* Cs2NaTl3I6 (space group C2/m, no. 12): r²SCAN+rVV10 mean atoms-in-molecules (AIM) charge on Cs 0.80 e, mean atoms-in-molecules (AIM) charge on Na 0.88 e, mean atoms-in-molecules (AIM) charge on Tl 0.60 e, mean atoms-in-molecules (AIM) charge on I -0.71 e
* TiNbMn4 (space group R3m, no. 160): r²SCAN mean atoms-in-molecules (AIM) charge on Ti 1.28 e, mean atoms-in-molecules (AIM) charge on Nb 0.65 e, mean atoms-in-molecules (AIM) charge on Mn -0.48 e
* TiTa6Mo5 (space group Cmmm, no. 65): r²SCAN mean atoms-in-molecules (AIM) charge on Ti 1.05 e, mean atoms-in-molecules (AIM) charge on Ta 0.40 e, mean atoms-in-molecules (AIM) charge on Mo -0.68 e
* La8CoAu2 (space group C2/m, no. 12): r²SCAN mean atoms-in-molecules (AIM) charge on La 0.66 e, mean atoms-in-molecules (AIM) charge on Co -1.58 e, mean atoms-in-molecules (AIM) charge on Au -1.84 e
* Fe2CuAl (space group I4/mmm, no. 139): r²SCAN mean atoms-in-molecules (AIM) charge on Fe -0.22 e, mean atoms-in-molecules (AIM) charge on Cu -0.98 e, mean atoms-in-molecules (AIM) charge on Al 1.43 e
* Y6Bi5Sb (space group C2/m, no. 12): r²SCAN+rVV10 mean atoms-in-molecules (AIM) charge on Y 1.71 e, mean atoms-in-molecules (AIM) charge on Bi -1.70 e, mean atoms-in-molecules (AIM) charge on Sb -1.79 e
* Sc3RhCu2 (space group P-3m1, no. 164): r²SCAN mean atoms-in-molecules (AIM) charge on Sc 1.52 e, mean atoms-in-molecules (AIM) charge on Rh -2.02 e, mean atoms-in-molecules (AIM) charge on Cu -1.27 e
* HfMnZn17 (space group R3m, no. 160): r²SCAN mean atoms-in-molecules (AIM) charge on Hf 1.45 e, mean atoms-in-molecules (AIM) charge on Mn 0.67 e, mean atoms-in-molecules (AIM) charge on Zn -0.12 e
* Fe4Pd7Pt (space group P-1, no. 2): r²SCAN mean atoms-in-molecules (AIM) charge on Fe 0.69 e, mean atoms-in-molecules (AIM) charge on Pd -0.33 e, mean atoms-in-molecules (AIM) charge on Pt -0.44 e
* HfTaTc2 (space group Fm-3m, no. 225): r²SCAN mean atoms-in-molecules (AIM) charge on Hf 1.42 e, mean atoms-in-molecules (AIM) charge on Ta 0.92 e, mean atoms-in-molecules (AIM) charge on Tc -1.17 e
* LaCu4 (space group I4/mmm): r²SCAN mean atoms-in-molecules (AIM) charge on La 1.54 e, mean atoms-in-molecules (AIM) charge on Cu -0.38 e
* C4H8ClLiO2 (space group P212121): r²SCAN+rVV10 mean atoms-in-molecules (AIM) charge on Li 0.90 e, mean atoms-in-molecules (AIM) charge on H 0.05 e, mean atoms-in-molecules (AIM) charge on C 0.46 e, mean atoms-in-molecules (AIM) charge on O -1.15 e, mean atoms-in-molecules (AIM) charge on Cl -0.85 e
* Pd2Pt12B5 (space group C2/m, no. 12): r²SCAN mean atoms-in-molecules (AIM) charge on Pd 0.05 e, mean atoms-in-molecules (AIM) charge on Pt -0.20 e, mean atoms-in-molecules (AIM) charge on B 0.46 e
* orthorhombic Eu2TiO5: r²SCAN mean atoms-in-molecules (AIM) charge on Eu 2.10 e, mean atoms-in-molecules (AIM) charge on Ti 2.27 e, mean atoms-in-molecules (AIM) charge on O -1.29 e
* ScMnRuSi2 (space group I-4m2, no. 119): r²SCAN mean atoms-in-molecules (AIM) charge on Sc 1.63 e, mean atoms-in-molecules (AIM) charge on Mn 0.38 e, mean atoms-in-molecules (AIM) charge on Ru -1.16 e, mean atoms-in-molecules (AIM) charge on Si -0.42 e
* Sc3ZnIn (space group Cmcm): r²SCAN mean atoms-in-molecules (AIM) charge on Sc 1.14 e, mean atoms-in-molecules (AIM) charge on Zn -1.34 e, mean atoms-in-molecules (AIM) charge on In -1.85 e